When monoclinic InScAl<sub>2</sub>O<sub>6</sub> (Cm) is calculated with LDA (remark: doubtful: it includes the strain energy of another functional's geometry), the energy of mixing from InSc3O6 and InAl3O6 in the Cm structure is -23.82 meV/atom.